First-principles data

compound	case	functional	remark	result
Cu diffusion along the coincidence interface of Ru(0001) with two sheets of graphene	matched at 13:16 surface cells, rotated by 13.9°, graphene strained by -1% and -1%	RPBE+D4	the same calculation in r2SCAN missed its lab check; an idealized interface; its electronic state is unsure; its dispersion energy is unsure	energy of the substitutional Cu above the most stable state of Cu there 0.00 eV; energy of the pair of substitutional Cu and a vacancy on Ru sites above the most stable state of Cu there 1.42 eV
in-plane diffusion of Cu in the Σ = 7 (321)[-111] symmetric tilt grain boundary of Ir (fcc)	-	RPBE	the same calculation in r2SCAN missed its lab check	energy of the substitutional Cu above the most stable state of Cu there 0.00 eV; energy of the pair of substitutional Cu and a vacancy on Ir sites above the most stable state of Cu there 1.15 eV; energy of the Cu interstitial or interstitialcy above the most stable state of Cu there 0.97 eV